Computed values

## amorphous Hf oxynitride with 5% N
r2SCAN meta-GGA results
remark: a learned potential made the glass
ε(0): 19.3

## amorphous Si95Zr5 oxynitride with 40% N
r2SCAN meta-GGA results
remark: a learned potential made the glass
ε(0): 5.81

## amorphous La20Ba10Zr10O60
r2SCAN meta-GGA results
remark: a learned potential made the glass
ε(0): 22.4

## amorphous germanium-antimony-selenium (20 at.% Ge, 26 at.% Sb and 54 at.% Se)
r2SCAN meta-GGA results
remark: a learned potential made the glass
ε(0): 22.7

## amorphous Ta9.4Nb9.1Ti8.5Hf3.3O69.7
r2SCAN meta-GGA results
remark: a learned potential made the glass
ε(0): 21.3

## amorphous Ge3Se3S4
r2SCAN meta-GGA results
remark: a learned potential made the glass
ε(0): 6.59

## amorphous C59Si35H6 at 2.712 g/cm³
r2SCAN meta-GGA results
remark: a learned potential made the glass
ε(0): 14.3

## amorphous Si23.3Al8.1B3.9O64.7
r2SCAN meta-GGA results
remark: a learned potential made the glass
ε(0): 4.45

## amorphous Ga11.3Si9.9W7Zn7O64.8
r2SCAN meta-GGA results
remark: a learned potential made the glass
ε(0): 8.49

## amorphous Ti28Pb2.7W2.7O66.7
r2SCAN meta-GGA results
remark: a learned potential made the glass
ε(0): 29.8

## amorphous La26.8Ta6.3Hf3.7O63.2
r2SCAN meta-GGA results
remark: a learned potential made the glass
ε(0): 25.8

## amorphous Hf52Ti48 oxide
r2SCAN meta-GGA results
remark: a learned potential made the glass
ε(0): 26.0

## amorphous Si27.1B8.5O59.2N5.2
r2SCAN meta-GGA results
remark: a learned potential made the glass
ε(0): 3.76

## amorphous Si37.2Al4.6O11.6N46.5
r2SCAN meta-GGA results
remark: a learned potential made the glass
ε(0): 7.59

## amorphous Si24.7La6.8B6.4Y2O36.1N24.1
r2SCAN meta-GGA results
remark: a learned potential made the glass
ε(0): 10.1

## amorphous Zn54Ge30Sn16 oxide
r2SCAN meta-GGA results
remark: a learned potential made the glass
ε(0): 11.6

## amorphous Zn30.1Ga6.4W5.9O57.5
r2SCAN meta-GGA results
remark: a learned potential made the glass
ε(0): 14.0

## amorphous La51Sc35Lu14 oxide
r2SCAN meta-GGA results
remark: a learned potential made the glass
ε(0): 22.4

## amorphous Al24.3Ta9.7Hf1.8O64.2
r2SCAN meta-GGA results
remark: a learned potential made the glass
ε(0): 10.9

## amorphous Si50La30Al20 oxynitride with 50% N
r2SCAN meta-GGA results
remark: a learned potential made the glass
ε(0): 14.1

## amorphous Si18.9K11.3P7.5O62.3
r2SCAN meta-GGA results
remark: a learned potential made the glass
ε(0): 5.45

## amorphous Si18.8B17.4O63.8
r2SCAN meta-GGA results
remark: a learned potential made the glass
ε(0): 3.61

## amorphous Zr19.3Ti11.5La3O66.2
r2SCAN meta-GGA results
remark: a learned potential made the glass
ε(0): 24.9

## amorphous Si64Al36 oxynitride with 14% N
r2SCAN meta-GGA results
remark: a learned potential made the glass
ε(0): 5.77